Calculated properties

Compound & Symmetry & Method & Shear modulus [GPa] & Modulus of elasticity [GPa] \\
\hline
KSbTe2 & R-3m & r2SCAN & 17 & 43 \\
Na$_{3}$CdOF$_{3}$ & No. 123 & r²SCAN+rVV10 & 42 & 107 \\
CuZn14Al9V8N32 & P1 & r2SCAN & 82 & 213 \\
Cu4In4PTe7 & F-43m & r2SCAN & 18 & 50 \\